Computed values

Formula; Symmetry; Theory; Result; experiment
Cs2PtSb2; Cmcm; r2SCAN+rVV10; "me* (DOS) 1.6 m_0; conduction-band effective DOS at 300 K 4.9e+19 per cm³; splitting between the lowest and second-lowest conduction bands 0.11 eV; mh* 1.4 m_0; valence-band density-of-states effective mass 6.2 m_0; effective DOS Nv (T = 300 K) 3.9e+20 per cm³"; -
CrO6RuSn; P4_2nm; r2SCAN+U; bulk modulus K 220 GPa; -
KGdMgS3; P21/m; r2SCAN+rVV10; "hole band mass in a direction inclined at 5° to [100] 1.4 m_0; hole effective mass along the b axis 3.1 m_0; hole effective mass at 5 degrees from the direction perpendicular to the ab plane 9.1 m_0"; -
CaCuPtY; F-43m; r²SCAN; "CIELAB lightness L* 72; a* 4; b* 11; C*ab 12"; -
Ag4TeO5; C2/c; r2SCAN + spin-orbit coupling; "valence-band spin-splitting energy 0.00 meV; valence-band spin-splitting coefficient α 0.00 eV Å; conduction-band spin splitting 0.00 meV; SOC-induced spin-splitting parameter α (conduction band) 0.00 eV Å"; -
C2InSTa4; P-6m2; r²SCAN; "absorption cross section per unit volume of a small sphere in water from 400 to 700 nm 17 μm²/μm³; absorption cross section per unit volume of a small sphere in water from 700 to 1350 nm 4.6 μm²/μm³"; -
La2NPdRu; P4/mmm; r²SCAN; mean atomic volume 20.9 Å3/atom; -
AgRh4Te8; F-43m; r2SCAN+rVV10; "average Bader volume per Ag atom 24.4 Å^3; average Bader volume per Rh atom 17.7 Å^3; average Bader volume per Te atom 30.8 Å^3"; -
Ga2Rh4Y3; C2/m; r²SCAN; "electric field gradient Vzz at Ga 10.4 ×10²¹ V/m²; EFG asymmetry (Ga) 0.39; magnitude of the Ga quadrupole coupling constant 43.1 MHz; highest pure quadrupole resonance frequency of gallium 22.1 MHz"; -
C22H24Er2O16; P-1; r2SCAN+rVV10; "average Bader volume per Er atom 12.0 Å^3; average Bader volume per H atom 4.9 Å^3; average Bader volume per C atom 8.7 Å^3; average Bader volume per O atom 15.2 Å^3"; -
Ga14SnZn; P4/mmm; r²SCAN; "real permittivity ε′ at 633 nm -60; ε2 at 633 nm 20"; -
AgF8LiPd2; Cmmm; r²SCAN; "average Bader charge of Li 0.93 e; average Bader charge of Ag 0.99 e; average Bader charge of Pd 1.57 e; average Bader charge of F -0.63 e"; -
RbPdF3; Pm-3m; r²SCAN; maximum sphere-projected spin moment 1.22 μ_B; -
ThPd2Si2; I4/mmm; r²SCAN; "Th 6d PDOS at EF (states/eV/Th atom) 0.53; Th 5f PDOS at EF (states/eV/Th atom) 0.25; Pd 4d PDOS at EF (states/eV/Pd atom) 0.25; Si 3p PDOS at EF (states/eV/Si atom) 0.29"; -
Co4Fe3Ir; P4/mmm; r²SCAN; "magnetic moment on the cobalt atom 2.03 μ_B; magnetic moment on the iridium atom 0.89 μ_B"; -
GaMn2Se4; Fd-3m; r²SCAN; "magnetisation μ0M 0.67 T; spin polarization P at the Fermi energy 91 %"; -
NbSnSb; Fmmm; r²SCAN; "absorption cross section per unit volume of a small sphere in water from 400 to 700 nm 7.9 μm²/μm³; absorption cross section per unit volume of a small sphere in water from 700 to 1350 nm 4.3 μm²/μm³"; -
Fr4Ca3Cl10; I4/mmm; r2SCAN+rVV10; energy separation between the two highest valence bands 0.00 eV; -
AlCu4GaScTi; P4/mmm; r²SCAN; "bare Drude plasma energy 4.32 eV; energy of the lowest-lying plasmon 14.89 eV; solar absorptivity of the opaque material 49 %; light transmittance τv of a 10 nm layer 37 %; spectral extent of optical hyperbolicity 0.00 eV; average interband ε₂ between 800 and 2500 nm 22"; -
palladium monotelluride; R-3m; r2SCAN+rVV10; "modulus of rigidity (G) 16.8 GPa; Young modulus 46.1 GPa; ν 0.38; volumetric mass density 8.58 g/cm^3; bulk modulus under hydrostatic loading 58.2 GPa; universal anisotropy factor AU 1.5"; PdTe (kotulskite, nickeline type, P63/mmc): density 9.18 g/cm³
Ni4YZn2; I4/mmm; r²SCAN; mean atomic volume 13.5 Å3/atom; -
CeLa3O8Rb4; R-3m; r2SCAN+U; magnetization M 0.06 Bohr magnetons per atom; -
C11H9F3RuS; P-1; r2SCAN+rVV10; energy separation between the two highest valence bands 0.00 eV; -
I6KNp; C2/m; HSE; calculated bandgap energy 0.38 eV; -